1. amorphous InGaZnO4 (quenching rate = 270 K/ps) with one O atom replaced by N, oxygen position formerly bound to one gallium (1.82 Å) and two indium atoms (2.13, 2.18 Å): HSE06 (remark: a learned potential made the glass; not checked against measurements, and a related check on crystals missed; a single hole may be bound too weakly; one site in one model) effective correlation energy U 0.54 eV